Q: What does r²SCAN on HSE06 geometries give for the vacancy-carbon pair (V_As–C_As) in zinc-blende AsGa (F4̄3m) (charge +1, spin 1/2, about Cs symmetry, nucleus: As with 4 Ga at 2.45 to 2.48 Å, 2.45 Å from the atom with the most spin, mean of 2 alike) (remark: this charge is never the stable one)?
A: The ⁷⁵As nuclear quadrupole coupling constant is 27.6 MHz and the Voronoi atomic spin population ρ is 0.030 electrons.

Q: What does r²SCAN on HSE06 geometries give for the carbon interstitial (Cᵢ) in beta-Ga₂O₃ (C2/m) (charge +1, spin 1/2, about C1 symmetry, nucleus: O with 1 C at 1.34 Å and 2 Ga at 1.93 to 2.05 Å, 1.34 Å from the atom with the most spin) (remark: this charge is never the stable one; in a test radical the isotropic part was over 25% off the all-electron value)?
A: The a_iso(¹⁷O) is -16.6 MHz and the A_dip(¹⁷O) (A∥ = A_iso + 2A_dip) is -13.3 MHz.

Q: What does r²SCAN+rVV10 with HSE06 band edges give for aluminum-site platinum (Pt_Al) in AlAs₄In₃ (P4̄3m) (ordered alloy, under the most favorable growth conditions for the defect, Δμ_Pt = -1.24 eV and Δμ_Al = -0.94 eV relative to the elemental phases) (remark: not checked against measurements)?
A: The formation energy in the +2 charge state with the Fermi level at the valence band maximum is 2.26 eV, the formation energy in the -1 charge state with the Fermi level at the valence band maximum is 3.69 eV, the formation energy in the -2 charge state with the Fermi level at the valence band maximum is 4.83 eV and the formation energy in the -3 charge state with the Fermi level at the valence band maximum is 6.42 eV.

Task: estimate the r²SCAN molecular dynamics result for the recoil ejection of H from the surface of AlN(0001) with 0.75 ML OH and 0.25 ML H₂O on top Al sites (H knocked outward at 0° to the surface normal, no atom higher, 1 H-O bond to the substrate, 1.00 nm² supercell at 0 K) (remark: not checked against measurements).
Answer: threshold energy for recoil ejection 6.04 eV and ratio of threshold recoil energy to frozen-atom removal energy 1.13

Q: What does r2SCAN meta-GGA give for a Ga atom (bonded to 4 O at 1.84 to 1.89 Å) in amorphous In-Ga-O with In:Ga = 1:1 (quenched structure 5, no defects) (remark: such values missed their lab check; a learned potential made the glass)?
A: The ⁷¹Ga C_Q is 9.1 MHz and the electric field gradient asymmetry parameter is 0.45.

Task: estimate the PBEsol ΔSCF on HSE06 geometries result for an As atom (bonded to 1 Al at 2.43 Å and 3 Ga at 2.45 to 2.46 Å; 4.0 Å from the defect's centre; 4.9 Å into the Al0.25Ga0.75As from the interface) at Ga on As's site (charge 0; spin moment 2 μB; 4.9 Å into the Al0.25Ga0.75As from the interface) in a stack of pseudomorphic Al0.25Ga0.75As on GaAs(001) (remark: atoms' shifts narrowly missed their lab check; one small model of the interface; the alloy is an ordered stand-in).
Answer: As 3d initial-state shift referenced to the same atom without the defect -0.14 eV and final-state relaxation contribution to the As 3d BE shift vs. the same atom with no defect -0.04 eV

Q: What does r²SCAN molecular dynamics give for one impact of a neutral 25 eV Kr atom on (100) surface of silicon, initially bare with p(2×2) buckled dimers, after addition of 10.2 chlorine atoms per square nanometer (normal-incidence trajectory, lateral offset 1.55 Å from Cl (0.7 Å below top) and 1.81 Å from Cl (1.9 Å below top), T = 0 K) (remark: not checked against measurements; one trajectory, not a mean)?
A: The number of bonds of the slab remaining broken among retained atoms, after relaxation is 5 and the number of new bonds in the slab between the atoms that remain, after relaxing is 5.

Task: estimate the r2SCAN meta-GGA result for diffusion of interstitial silver in CMo₂ (Pbcn) (a < c < b) (remark: not checked against measurements).
Answer: migration energy along [001] 0.73 eV, E_m (3D) 1.94 eV and transition-state solution energy of Ag, highest saddle, vs. elemental bulk Ag 7.65 eV

Q: What does BEEF-vdW + harmonic transition-state theory on rescaled rev-vdW-DF2 geometries and vibrations give for outward diffusive transport of N at the mixed Si–Ti termination of Ti₅Si₃(0001) (N_sub → N_ads at 2.1 atoms nm⁻², minimum-energy sites, subsurface site taken within the first 2.15 Å) (remark: not checked against measurements)?
A: The log10 of the rate coefficient in 1/s at 200 °C is -9.4, the log10 of the rate coefficient in 1/s at 300 °C is -5.5 and the log10 of the rate coefficient in 1/s at 400 °C is -2.7.

Task: estimate the r²SCAN with HSE06 band edges result for interstitial K in Al8SbAs7 (F-43m) (an ordered alloy) (remark: a lower state may be missing).
Answer: maximum stable charge state, q_max 1 e and q_min (lowest stable charge state) 0.00 e

Q: What does ωB97X-D3(BJ) give for an intermediate of the gas-phase reaction Ru(C2H5)Cp(CO)2 + Si(OH)(CH3)(OSiH3)2 → Ru(OSi(CH3)(OSiH3)2)Cp(CO)2 + C2H6 (singlet, in which the incoming O or N is bound to a CO's carbon, off the path; second reactant: a molecular model of a silanol beside a methyl; surface modeled: a low-k organosilicate)?
A: The ΔS(298 K, 1 bar) relative to separated reactants is -215.8 J/(mol K), the d(Ru–H) of the additional bond between the reactants is 1.85 angstrom, the bond order (Mayer) of the additional Ru···H bonding interaction between the reactants is 0.20, the d(C–O) of the additional bond between the reactants is 1.38 angstrom, the bond order (Mayer) of the additional C···O bonding interaction between the reactants is 0.84 and the overall charge on the first reactant's atoms by Hirshfeld (stockholder) partitioning is 0.17 e.

Task: estimate the HSE06 hybrid DFT result for the zirconium-lanthanum pair (Zr_Hf–La_Hf) in monoclinic HfO₂ (P2₁/c) (charge 0, spin 1/2, about C1 symmetry, nucleus: Hf with 7 O at 2.02 to 2.46 Å, 2.04 Å from the atom with the most spin) (remark: the isotropic part lacks core polarization).
Answer: Hf-177 isotropic HFCC -22.6 MHz and axial part (A∥ − A_iso)/2 of the ¹⁷⁷Hf hyperfine tensor -0.96 MHz